According to r²SCAN, InGaZnO4 (space group R3m) doped with 1.4×10²¹ cm⁻³ Ta on 11.1% of the Ga sites (crystal with Ga and Zn in separate layers, periodic array of neutral dopants, at the undoped r2SCAN lattice, a competing form, site symmetry 1) (remark: not checked against measurements) has an energy relative to the preferred form with site symmetry m of 0.12 eV, a ⟨d_NN⟩ around Ta of 1.964 Å, a shortest distance from Ta to an atom in its first coordination shell of 1.917 Å, a maximum nearest-neighbour distance of Ta of 2.032 Å, a deviation of the tantalum position from the ideal site of 0.19 Å and a net magnetic moment per dopant of 0.79 μB.
According to r²SCAN, β-Ga2O3 (C2/m) with Lu on 4.17% of the Ga sites (1.6×10²¹ cm⁻³) (periodic array of neutral dopants, site beside 6 O, at the undoped r2SCAN lattice, a competing form, moved to the site beside 4 O, site symmetry m) (remark: not checked against measurements) has an energy relative to the preferred form with site symmetry m of 0.95 eV, a ⟨d_NN⟩ around Lu of 2.019 Å, a shortest distance from Lu to an atom in its first coordination shell of 2.003 Å, a maximum nearest-neighbour distance of Lu of 2.040 Å and a deviation of the lutetium position from the ideal site of 0.13 Å.